Calculated properties

Crystal  Functional  Remark  Result
Cmcm CaPtO3(110) on Pca21 ZrO2(110)  r2SCAN+rVV10  -  work of separation (WoS) 2.58 J m-2; minimum interfacial distance 2.03 angstrom; interface dipole potential step ΔV 0.89 eV
I4/mmm Hf3Te2(001) on P42/mnm TiO2(100)  r2SCAN+rVV10  this method failed a lab check: work of separation  work of separation (WoS) 0.30 J m-2
YB12(100) deposited on SrTiN2(001)  r2SCAN+rVV10  this method failed a lab check: work of separation  work of separation (WoS) 2.35 J m-2
R-3m Bi2Se3(0001) on Cmc21 Ag5SbS4(110)  r2SCAN+rVV10  -  work of separation (WoS) 0.25 J m-2; minimum interfacial distance 2.80 angstrom; interface dipole potential step ΔV -0.06 eV
Ti6O(10-11) deposited on TbMg(110)  r2SCAN+rVV10  -  work of separation (WoS) 2.62 J m-2; minimum interfacial distance 2.71 angstrom; V_CPD -0.15 eV
hexagonal Co(0001) deposited on Sb2TeSe2(0001)  r2SCAN+rVV10  this method failed a lab check: work of separation  work of separation (WoS) 1.20 J m-2
I4/mmm In(110) on P42/mnm MgH2(100)  r2SCAN+rVV10  this method failed a lab check: work of separation  work of separation (WoS) 0.25 J m-2
rhombohedral GeTe(11-20) deposited on BaMg2As2(10-11)  r2SCAN+rVV10  -  work of separation (WoS) 0.58 J m-2; minimum interfacial distance 2.66 angstrom; interface dipole potential step ΔV 1.25 eV
TaB(010) deposited on Ba2ZnAs2(010)  r2SCAN+rVV10  this method failed a lab check: work of separation  work of separation (WoS) 1.57 J m-2
Sb2Se3(101) deposited on CeO2(110)  r2SCAN+rVV10  -  work of separation (WoS) 0.33 J m-2; minimum interfacial distance 2.94 angstrom; interface dipole potential step ΔV 0.32 eV
YN(100) deposited on cubic LaAlO3(100)  r2SCAN+rVV10  -  work of separation (WoS) 1.33 J m-2; minimum interfacial distance 1.98 angstrom; interface dipole potential step ΔV -0.41 eV
NbSi2(0001) deposited on YbSi2(11-20)  r2SCAN+rVV10  -  work of separation (WoS) 2.30 J m-2; minimum interfacial distance 2.30 angstrom
BaPdS2(010) deposited on BaSiO3(001)  r2SCAN+rVV10  -  work of separation (WoS) 0.81 J m-2; minimum interfacial distance 2.56 angstrom; interface dipole potential step ΔV 0.23 eV
P42/mnm RuO2(100) on P21/c Ba2TiO4(10-1)  r2SCAN+rVV10  this method failed a lab check: work of separation  work of separation (WoS) 1.38 J m-2
TaSi2(0001) deposited on AlInAs2(100) [zincblende (110)]  r2SCAN+rVV10  this method failed a lab check: work of separation  work of separation (WoS) 1.57 J m-2
BaPd(010) deposited on Cs(110)  r2SCAN+rVV10  -  work of separation (WoS) 0.23 J m-2; minimum interfacial distance 4.45 angstrom; V_CPD -0.03 eV